1. oxygen out-diffusion at the Si-terminated C49-TiSi2(021) surface, axes a < c < b, the most weakly bound atom of an adsorbed layer of 4.9 O atoms/nm² (4 per cell), with the others left on the surface, from its most stable site 2.37 to 4.73 Å deep to that up to 2.37 Å deep: RPBE on rescaled rev-vdW-DF2 geometries (remark: not checked against measurements; the real surface would probably be partly covered by its own adatoms) E_a (overall, without ZPE) 0.57 eV
2. zinc-blende Si0.5Ge0.5, Cd substituting for Si (Cd_Si), an ordered alloy, charge -1, spin 1/2, about Cs symmetry, nucleus: Ge with 3 Si at 2.36 to 2.39 Å and 1 Cd at 2.52 Å, 4.14 Å from the atom with the most spin, mean of 2 alike: r²SCAN on HSE06 geometries (remark: sensitive to the k-mesh) local spin population from Voronoi analysis 0.034 electrons
3. HCOOH* → HCOO* + H* on Ir(211) already carrying 12.8 × 10¹⁴ F adatoms/cm², periodic surface cell of 1.09 square nanometres: r²SCAN+rVV10//rev-vdW-DF2 (remark: not checked against measurements) reaction energy with each species adsorbed separately 0.33 eV
4. Ga2SSe (GaSe structure) bilayer, AbbA BccB, layers ordered Se-Ga-Ga-S then S-Ga-Ga-Se going up, stacking listed bottom to top, anions in uppercase: HSE06 on r²SCAN+rVV10 geometries (remark: not checked against measurements) calculated energy band gap 2.68 eV
5. non-crystalline Ga-Zn oxide of metal composition Ga:Zn = 5:1, Ga atom (with a share of the trapped electrons; neighbours O at 1.90, 1.91, 1.94 and 2.24 Å; nearest metal Ga at 2.76 Å; 1.72 Å from the defect) at an O vacancy with one H 2.4 Å away (charge -1; as H on metal; the missing O was bonded to 3 Ga; the metals nearest to the vacant site are Ga at 1.5 Å, Ga at 1.7 Å, Ga at 2.1 Å, Ga at 3.1 Å and Zn at 3.4 Å): r2SCAN meta-GGA (remark: not checked against measurements; a learned potential made the glass; metals trap two of the electrons; without the cell's charged background, about 0.2 eV higher per unit of positive charge; with the core hole its sign may differ) ΔE_B(Ga 1s, initial state) with respect to the pristine-film Ga average 0.07 eV, ΔE_B(Ga 1s, initial state) with respect to the same site in the defect-free cell 0.03 eV
6. C on the Si site at the coincidence interface between tetragonal WSi2(110) and Ta-terminated TaN(0001) in the WC structure, solute coverage 1 atom per 0.71 nm², 4:9 coincidence cell, 0.2° rotation, TaN strained 3.1% and 2.3%: RPBE (remark: the same calculation in r2SCAN missed its lab check; an idealized interface, with no sites tried inside the TaN; the conductor would break within itself first) effect of solute on work of separation, per solute atom, Rice-Wang (positive = cohesion-enhancing, negative = embrittling), TaN-side fracture surface carrying the solute -0.78 eV
7. reaction Ru(Me-amd)2(CO)2* → Ru(Me-amd)(CO)2* + Me-amd* on Ru(0001) precovered with 5.0 CH3 per nm², 1.59 nm² cell, Me-amd: N,N'-dimethylacetamidinate: r²SCAN+rVV10//rev-vdW-DF2 (remark: the same calculation in rev-vdW-DF2 missed its lab check on clean surfaces' barriers; the clean surface was searched harder than the layer; DFT didn't follow the whole path; it binds differently on the clean surface) E_TS(covered) − E_TS(clean), both relative to the gas phase 3.06 eV
8. C (space group Fd-3m), substitutional La dopant (La_C), electrically neutral, paramagnetic with 1 unpaired e⁻: r²SCAN + T-matrix (remark: not checked against measurements; leaves out scattering by the defect's spin or reorientation; rough, as its electronic state depends on the k-points; the force constants are rough) frequency of the lowest phonon-scattering resonance, sharp or broad, determined from scattering phase shifts 4.5 THz
9. clean (110) face of GaSb, reaction Sb(CH3)3(g) → Sb(CH3)2* + CH3* (dissociative adsorption; Sb(CH3)2 goes to the Sb atom and CH3 to the Ga atom) at two bonded surface atoms (bare Ga and bare Sb), 1.58 nm² simulation cell: r²SCAN+rVV10 net Bader charge of the reacting Ga atom at the saddle point 0.48 e, net Bader charge of the reacting C atom at the saddle point -0.42 e
10. TaN (space group P-6m2), free-standing 1.3 nm thick (0001) film, 9 atomic layers, both faces Ta-terminated, with 6.7 Cl atoms/nm² adsorbed in an ordered layer on the top face, 300 K, current along [11-20]: r2SCAN meta-GGA (remark: not checked against measurements; a slightly lower magnetic state may exist; the adsorbed atoms are so close that they probably repel and overlap) conductance per unit width in the ballistic limit (Fermi energy shifted by -0.2 eV) 7.19 G₀/nm, conductance per unit width in the ballistic limit (Fermi energy shifted by -0.1 eV) 6.08 G₀/nm, conductance per unit width in the ballistic limit (Fermi energy shifted by +0.1 eV) 3.77 G₀/nm, conductance per unit width in the ballistic limit (Fermi energy shifted by +0.2 eV) 3.25 G₀/nm
11. amorphous HfO2 with 6.7 F per nm², N atom (bonded to 2 C and Hf) of intact adsorbed HfCp(NMe2)3, coverage 0.84 per nm²: HSE06 ΔSCF on r²SCAN+rVV10 geometries (remark: its lab check passed, but had no case like this; one small patch, and a learned potential made the glass; the surface is metastable, as it has a lower form) binding energy E_b of the nitrogen 1s level with respect to the vacuum level of the surface without adsorbates (calibrated to one measured line) 403.73 eV
12. hydroxylated (101) face of α-cristobalite SiO2 with 4.9 OH nm⁻² present as single silanols, band of the bend of OH bonded to Si (the 2nd highest in wavenumber of 4 such; one mode per cell) at the reacting site after the step O-H* + Si(nPr)(OMe)3 → O-Si(nPr)(OMe)2* + MeOH, slab model with a cell area of 1.6 nm²: r²SCAN+rVV10 (remark: such values missed their lab check in r2SCAN+rVV10; the product may have lower forms) wave number (harmonic) 1003 cm-1, harmonic frequency ω of the deuterated analog (D for H) 774 cm-1
13. amorphous In-Ga oxide (In:Ga = 1:2), Ga atom (bonded to 4 O; 3.14 Å from the defect) at an O vacancy (charge 0; the missing O was bonded to 1 In and 2 Ga; nearest metals In at 1.7 Å, Ga at 1.8 Å, Ga at 2.8 Å, Ga at 3.1 Å and In at 3.3 Å): r2SCAN meta-GGA (remark: not checked against measurements; a learned potential made the glass; includes a lasting rearrangement of the glass; with the core hole its sign may differ) ΔE_B(Ga 1s, initial state) with respect to the pristine-film Ga average -0.40 eV, ΔE_B(Ga 1s, initial state) with respect to the same site in the defect-free cell -0.28 eV
14. amorphous mixed oxide of indium, gallium and zinc in the atomic proportions 3:2:1, Ga atom (bonded to 4 O; 3.01 Å from the defect) at an O vacancy (charge 0; the missing O was bonded to 3 In; nearest metals In at 1.7 Å, In at 2.0 Å, In at 2.3 Å, Ga at 3.0 Å and Ga at 3.5 Å): r2SCAN meta-GGA (remark: not checked against measurements; a learned potential made the glass; with the core hole its sign may differ) ΔE_B(Ga 1s, initial state) with respect to the pristine-film Ga average -0.35 eV, ΔE_B(Ga 1s, initial state) with respect to the same site in the defect-free cell 0.10 eV
15. surface obtained from bare rutile SnO2(110) by removing 7.0 O per nm² and incorporating 2 F for every O lost, in-plane supercell area: 1.29 nm2: HSE06//r²SCAN+rVV10 (remark: a rebuilt layer, which a real surface needn't reach; sensitive to the slab's thickness) highest occupied energy level in the top half of the slab with respect to vacuum -11.00 eV, CBM of the slab's upper half vs. vacuum -7.50 eV
16. reaction Rh(EtCp)(chd)* → Rh(EtCp)* + chd* on Rh(211) precovered with 7.9 NH per nm², 1.78 nm² cell, chd: 1,3-cyclohexadiene: harmonic transition-state theory on rev-vdW-DF2 (remark: this method missed its lab check on clean surfaces' barriers; any barrier to entering the layer is left out; may be too fast, as any rise to the separated fragments isn't counted) log10 γ (reaction probability per gas-phase collision with the surface, no blocking by the layer, 300 °C) -5.8
17. MgO (space group Fm-3m), Ge substituting for Mg (Ge_Mg), total magnetic moment 0 μB for q = +2 and 1 μB for q = +1: r2SCAN meta-GGA (remark: one charge is never the lowest (negative U); such energies were too low in their lab check) vertical photoionization energy for electron emission from charge state +1 4.06 eV, classical (Franck-Condon) emission energy for radiative hole capture at charge +1 1.63 eV
18. gas-phase dissociation Mg(NH2)(NHtBu)⁻ → Mg(NHtBu)⁻ + NH2: ωB97M-V//ωB97X-D3(BJ) (remark: not checked against measurements) dissociation energy at 0 K 2.68 eV
19. polar orthorhombic (Pca21) HfO2 with Ag on 6.25% of the cation sites and compensating vacancies on 4.69% of the O sites, 0 GPa, Hf30Ag2O61 quasirandom supercell, single configuration: r2SCAN meta-GGA (remark: not checked against measurements; uncertain, as one strain is very soft) Hill bulk modulus, B_H 201 GPa, G_H 89 GPa
20. vitreous GeSe2, reaction Ge-Se + HBr → Ge-Br + H-Se of one molecule with one Ge-Se bond, one bond chosen as representative, 2.65 Å long, coordination 3 Se at the attacked Ge and 3 Ge at the leaving Se, angles to the bond at that Se 97° and 105°: rev-vdW-DF2 on r²SCAN+rVV10 geometries (remark: the same calculation in r2SCAN+rVV10 missed its lab check on reaction energies; a learned potential made the glass; the attacked bond doesn't fully break) energy of the product minus that of the free molecule plus the empty glass 0.44 eV
21. wurtzite GaN co-doped with Ca (8.33% of cation sites) and Nb (4.17% of cation sites), 0 GPa, Ga42Ca4Nb2N48 quasirandom supercell, single configuration: r²SCAN+rVV10 crystallographic density 5.753 g/cm³, effective polar phonon frequency normal to the c axis 528 cm-1, effective polar phonon frequency along c 500 cm-1
22. non-crystalline In-Ga oxide of metal composition In:Ga = 1:5, H atom (neighbours In at 1.80 Å (which has 4 O), In at 2.33 Å (5 O); nearest O at 2.49 and 2.53 Å) at an O vacancy holding one H (charge 0; as H on metal; the missing O was bonded to 1 In and 2 Ga; nearest metals Ga at 1.7 Å, In at 1.9 Å, Ga at 2.3 Å, Ga at 3.3 Å and In at 3.4 Å): HSE06 on r²SCAN geometries (remark: a learned potential made the glass; this form is never the stable one in HSE06) s contribution to the local spin moment in the PAW sphere 0.068 electrons
23. C/Mo(100) penetration TS, between the most stable absorbed states of C at depths ≤ 2.15 Å and 2.15–4.3 Å, at 1.3 atoms/nm²: rev-vdW-DF2 lower of the two C vibrational frequencies perpendicular to the path (host atoms fixed) 626 cm-1, upper transverse-mode frequency of carbon in the rigid-lattice approximation 666 cm-1
24. the gas-phase dissociative ionization e⁻ + SnMe2(iPr) → SnMe(iPr)⁺ + CH3 + 2 e⁻: CCSD(T)//ωB97X-D3(BJ) (remark: not checked against measurements) 0 K thermochemical limit for the reaction 9.11 eV
25. lone W adatom on pristine Ge(100) (asymmetric dimers, p(2×2) periodicity), including reactive configurations with the surface: HSE06+D3(BJ)//r²SCAN+rVV10 (remark: the same calculation in r2SCAN+rVV10 missed its lab check; may include a change of the surface itself; an atom lies within the surface; it reacts with the surface, and a lower structure may well be missing) atomic binding energy to the surface, referenced to the atom in vacuum (positive if bound) 6.23 eV
26. amorphous In-Ga-Zn oxide (In:Ga:Zn = 1:3:6), O atom (bonded to 4 Zn; 2.83 Å from the defect) at interstitial H (charge -1; as a hydroxyl; nearest metals Zn at 2.5 Å, Zn at 2.6 Å, In at 2.7 Å, In at 2.8 Å and In at 3.1 Å): LAK on r²SCAN geometries (remark: such values missed their lab check; a learned potential made the glass; metals trap two of the electrons, and in HSE06 such forms are almost never as stable as charge +1) ¹⁷O QCC (C_Q) 0.74 MHz
27. wurtzite GaN (space group P63mc), Al on Ga's site next to Mn on Ga's site, charge 0, spin 2, about Cs symmetry, nucleus: Ga with 4 N at 1.94 to 1.97 Å, 3.15 Å from the atom with the most spin, mean of 2 alike: r²SCAN on HSE06 geometries (remark: the isotropic part lacks core polarization; in a test radical the isotropic part was over 25% off the all-electron value) ⁶⁹Ga isotropic hyperfine coupling 13.9 MHz, Ga-69 dipolar hyperfine constant A_dip (A∥ = A_iso + 2A_dip) 0.73 MHz
28. intermediate state in Si-N bond cleavage by OH⁻(aq) in SiBN represented by the cluster SiF3-NHBH2, 3 further explicit waters, etchant at 1 mol/L, associative path; at this point: adduct: ωB97M-V/SMD//B3LYP-D4 WBI of the Si–N bond to the leaving group 0.66, intrinsic atomic orbital partial charge on the central silicon atom 1.97 e, q_IAO(leaving N) -0.96 e, WBI(Si–O, new bond) 0.70
29. Sn–O bond cleavage by F⁻ in the tin silicate cluster model Sn(OH)3-OSi(OH)3 in aqueous solution, 3 added explicit waters, c(etchant) = 1 mol/L, via initial addition of the new group to the metal: ωB97M-V/SMD//B3LYP-D4 (remark: this method missed its lab check; includes the metal's uptake of water; the metal may hold too few waters; forms with a further bridge, which can be much lower, were left out) Gibbs free energy change from the separated reactants to the product complex at 25 °C -57.0 kJ/mol
30. amorphous-phase Ga2O3, H atom (neighbours Ga at 1.67 Å (which has 4 O), Ga at 1.89 Å (4 O); nearest O at 2.44 and 2.48 Å) at an O vacancy holding one H (charge -1; as H on metal; the missing O was bonded to 3 Ga; nearest metals Ga at 1.9 Å, Ga at 2.0 Å, Ga at 2.2 Å, Ga at 3.0 Å and Ga at 3.2 Å): LAK on r²SCAN geometries (remark: such values missed their lab check, which had only other elements; a learned potential made the glass; metals trap two of the electrons) ²H QCC (C_Q) 0.067 MHz, η (EFG) 0.23
31. a-Al2O3 on a-InGaZnO4, Ga atom (bonded to 1 H at 1.70 Å and 4 O at 1.88 to 1.95 Å; bonded to the added H; 0.8 Å into the amorphous InGaZnO4 from the interface) at an O vacancy with added 2 H (charge +2; 1.7 Å into the amorphous InGaZnO4 from the interface) in a stack: HSE06 hybrid DFT (remark: one small model of the interface) ground-state intrinsic atomic orbital charge q_IAO of Ga 0.96 e
32. HfSiO4 (space group I41/amd), pair made of antisite Si on the Hf sublattice and a vacant O site (Si_Hf–Va_O), charge +1, spin 1/2, about Cs symmetry, nucleus: O with 1 Si at 1.63 Å and 2 Hf at 2.09 to 2.31 Å, 3.27 Å from the atom with the most spin, mean of 2 alike: HSE06 hybrid DFT (remark: this charge is never the stable one; the sign means little, as η is near 1) eQV_zz/h at the ¹⁷O nucleus -2.93 MHz, quadrupole asymmetry parameter 0.92